zinc oxide in P6₃mc, (101̄0) inversion domain boundary with the IDB* structure, under 2% tensile biaxial strain in the plane, repeated every 30 Å / HSE06 on r²SCAN geometries (remark: not checked against measurements) / calculated band gap of the perfect crystal: 2.425 eV
amorphous Si₃N₄ with surface densities of 4.3 NH₂ and 4.3 NH per nm², Mo(CO)6 adsorbed on a full inhibitor layer of butyltrihydroxysilane (bound by Si(nBu)(OH)3 + NH2* → SiC4H11O3* + NH3; 3.4 per nm²), 1.16 nm² cell, gas at 10 Pa / transition-state theory on r²SCAN+rVV10 (remark: not checked against measurements; one patch of a glass that a learned potential made; the slab has a lower form; with estimated vibrations) / log10 θeq of the intact molecule at 250 °C, neglecting reactions: -8.7
pristine (100) surface of TiN, reaction imidazole → N2C3H3* + H* (by N-H scission, with the H going to the surface's N), 1.16 nm² cell / r²SCAN+rVV10 / H–N separation at the saddle point for the bond that forms: 1.29 angstrom / N–H separation at the saddle point for the bond that breaks: 1.31 angstrom / lower bound for the imaginary normal-mode frequency of the first-order saddle point: 1161 1/cm
substrate-free ZrO₂ film 6 cation layers thick, cut parallel to the (001) plane of the monoclinic P21/c crystal, with 1 HCl taken up on each face per 27 Å² cell / HSE06 on r²SCAN+rVV10 geometries (remark: not checked against measurements; sensitive to the arrangement of H; the k-mesh can miss a band edge) / ionization energy of the surface with the higher vacuum level: 8.02 eV / ionization energy (IE) on the side with the lower vacuum energy: 7.99 eV / electron affinity χ on the side with the higher vacuum level: 3.07 eV / depth of the conduction band minimum below the lower of the two surface vacuum levels: 3.03 eV / calculated bandgap (counting any surface states): 5.0 eV